DFT results

optB88-vdW//r2SCAN+rVV10 predicts that the reaction AlMe3 → C3H8Al* + H* (by C-H scission; AlMe3 = trimethylaluminium) at a full inhibitor layer of butanethiol (bound by BuSH → C4H9* + S* + ½ H2; 2.7 per nm²) on bare (110) face of tungsten (1.48 nm² cell) (remark: not checked against measurements; its electronic state is in doubt; the inhibitors move aside, over an unknown barrier) has an E(adsorbed products) − E(separated reactants) of -1.28 eV.
PBE0-D3(BJ) on r2SCAN+rVV10 geometries predicts that the reaction Si-O + H2O → Si-OH + H-O of one molecule with one Si-O bond in organosilica glass (SiCOH) with Si:CH3 = 3:1 (model composition Si30C10O55H30) (at one 1.6 Å bond picked as typical, with the attacked Si bonded to 4 O, and the leaving O to 2 Si at an angle of 164° to the bond) (remark: the glass is a bond-switching model; a higher saddle may lie on the way) has a computed electronic gap of the cell at k = 0 in the transition state (TS) of 7.79 eV.
scalar-relativistic r2SCAN predicts that the isolated neutral Fe–Ge diatomic system (lowest electronic state found) has an energy difference ΔE between the second-lowest and lowest electronic configurations found at a separation of 0.3 Å of 0.15 eV, an energy difference ΔE between the second-lowest and lowest electronic configurations found at a separation of 0.8 Å of 0.23 eV, an energy difference ΔE between the second-lowest and lowest electronic configurations found at a separation of 0.9 Å of 0.11 eV, an energy difference ΔE between the second-lowest and lowest electronic configurations found at a separation of 1 Å of 0.34 eV, an energy difference ΔE between the second-lowest and lowest electronic configurations found at a separation of 1.1 Å of 0.23 eV and an energy difference ΔE between the second-lowest and lowest electronic configurations found at a separation of 1.2 Å of 0.02 eV.
r2SCAN+rVV10 gives gallium and tantalum co-doped tetragonal-phase HfO2 (P42/nmc), at 12.5% and 12.5% of cation sites, respectively (stress-free, one quasi-random Hf24Ga4Ta4O64 cell) (remark: this method missed its lab check; the tetragonal cell is distorted, and is tetragonal only on average; the cell is held, and may deform if free; functionals disagree widely) a mean static dielectric constant at fixed strain of 80.5, a minimum principal static dielectric constant (clamped, constant strain) of 17.6, an intermediate principal static κ at fixed strain of 51.0 and a largest principal static dielectric constant at fixed strain of 173.0.
PBEsol on rescaled r2SCAN geometries predicts that the Mg_Cu–F_Cu defect pair in Cu [Fm-3m, cubic] (108-site supercell, 1.90 Å apart, on lattice sites 2.53 Å apart, sharing 4 host neighbours) (remark: the same calculation in r2SCAN missed its lab check on indium's pairs in Cu and Ag) has a binding energy E_b (positive values indicate an attractive interaction) of 0.701 eV.
HSE06 on r2SCAN geometries gives an In atom (bonded to 5 O at 2.08 to 2.25 Å) in amorphous InGaZnO_x (In/Ga/Zn molar ratio 4/1/1) (defect-free, quenched sample 1) (remark: such values missed their lab check, which had only other elements; a learned potential made the glass; the sign means little, as η is near 1) a C_Q(¹¹⁵In) of -92 MHz.
HSE06 on r2SCAN geometries predicts that a Ga atom (bonded to 4 O; 3.69 Å from the defect) at an O vacancy (charge 0; the missing O was bonded to 3 In and 1 Ga; nearest metals In at 1.5 Å, In at 2.1 Å, Ga at 2.5 Å, In at 2.8 Å and Ga at 3.5 Å) in amorphous InGaZnO4 (remark: such values missed their lab check; a learned potential made the glass) has a ⁷¹Ga quadrupolar coupling constant C_Q of -13.0 MHz.
r²SCAN gives an ordered alloy with C on 1 of 8 Ga sites in GaAs [F-43m] (neutral Ga7CAs8 cell of symmetry F-43m, in tension along [111], other stresses relaxed) (remark: run without spin, though a magnetic state lies lower at the highest stress) a dilatation at 1% applied strain in tension of 0.6 %, a dilatation at 2.5% applied strain in tension of 1.4 %, a dilatation at 5% applied strain in tension of 2.8 %, a dilatation at 6.2% applied strain in tension of 3.6 %, a dilatation at 7.5% applied strain in tension of 4.3 % and a dilatation at 10% applied strain in tension of 6.1 %.
CCSD(T)//ωB97X-D3(BJ) predicts that the unimolecular decomposition of SiClI2(g) to SiI2(g) and Cl(g) (remark: not checked against measurements) has a dissociation energy at 0 K of 2.88 eV.
PBEsol gives in-plane diffusion of the Al self-interstitial at the Σ5 (310)[001] symmetric tilt GB of CsCl-type RuAl (remark: not checked against measurements) a [001] migration barrier of 2.02 eV.
r2SCAN + Boltzmann transport with a constant relaxation time gives NbSn2 [Fddd] (r2SCAN structure, axes a < b < c) (remark: this method missed its lab check on Hall coefficients for a constant mean free path; a component's sign depends on the scattering that is assumed) an ordinary low-field Hall coefficient R_H for B ∥ a at 295 K (negative for electrons) of -6.83 ×10⁻¹⁰ m³/C, an ordinary low-field Hall coefficient R_H for B ∥ b at 295 K (negative for electrons) of -5.64 ×10⁻¹⁰ m³/C, an initial slope dρ_H/dB of the ordinary Hall resistivity at 295 K for B ∥ c (negative if electron-like) of -6.76 ×10⁻¹⁰ m³/C and a direction-averaged ordinary low-field Hall coefficient R_H at 295 K (negative for electrons) of -6.41 ×10⁻¹⁰ m³/C.
r2SCAN+rVV10 predicts that the reaction Hf(NMe2)4 → C8H23HfN4* + H* (by C-H scission, on the surface's metal atoms; Hf(NMe2)4 = tetrakis(dimethylamido)hafnium) on bare TiN(100) surface (1.16 nm² cell) (remark: crowded by its periodic images) has a C–H separation at the saddle point for the bond that breaks of 1.55 Å, a lower bound on the magnitude of the imaginary vibrational frequency at the transition state of 1120 1/cm and a zero-point energy of the transition state less that of the separated reactants of -0.04 eV.
transition-state theory on r2SCAN+rVV10 predicts that the reaction AsH3(g) → AsH2* + H* (dissociative adsorption; AsH2 goes to the Ga atom and H to the N atom) at two bonded surface atoms (bare Ga and bare N) on clean GaN(10-10) (1.32 nm² cell) (remark: this method missed its lab check on barriers; a higher saddle may lie on the way) has a common logarithm of the barrier-crossing frequency per free site, in s⁻¹, from the gas at 1 Torr and 700 °C of 3.4, a common logarithm of the barrier-crossing frequency per free site, in s⁻¹, from the gas at 1 Torr and 900 °C of 3.4, a common logarithm of the barrier-crossing frequency per free site, in s⁻¹, from the gas at 1 Torr and 1100 °C of 3.4, a log10 of the surface reaction rate constant in s⁻¹, starting from the adsorbed state, at 700 °C of 9.6, a log10 of the surface reaction rate constant in s⁻¹, starting from the adsorbed state, at 900 °C of 10.2 and a log10 of the surface reaction rate constant in s⁻¹, starting from the adsorbed state, at 1100 °C of 10.7.
transition-state theory on optB88-vdW//r2SCAN+rVV10 predicts that the reaction N-H* + Hf(NO3)4 → N-Hf(NO3)3* + HNO3 on OH/NH-covered β-Si3N4(0001), with 6.0 OH nm⁻² and 6.0 NH nm⁻² (1.50 nm² cell, gas at 10 Pa) (remark: r2SCAN+rVV10 missed its lab check on sticking probabilities; includes a surface proton's move; other bonds change too; the slab has a lower form; with estimated vibrations) has a log10 of the forward rate constant from the adsorbed state (s⁻¹) at 250 °C of -8.1.
r²SCAN predicts that the Σ49 (853)[-111] symmetric tilt grain boundary in diamond-cubic Si (remark: a lower structure may exist; may depend on the cell's size) has a radius of the largest interstitial hole, to the nearest nucleus of 2.84 Å.
ωB97M-V/C-PCM//B3LYP-D4 gives N(CH3)4⁺-assisted Si–O cleavage by aqueous OH⁻ in the Si(OSiH3)(OH)2-OSiH3 model of SiO2 (3 further explicit waters, etchant at 1 mol/L, its parts already together, associative path) (remark: this method missed its lab check; the change with temperature is unreliable) a base-10 logarithm of the per-bond Eyring rate in s⁻¹ at 80 °C and a pre-associated etchant concentration of 1 mol L⁻¹ of 4.2.